First-principles data

Crystal; Space group; Functional; Remark; Ti2InN–Ti2AlN mixing energy (R-3m endmembers as reference) [meV/atom]
Ti6AlIn2N3; C2/m; DFT-LDA; doubtful: it includes the strain energy of another functional's geometry; 2.423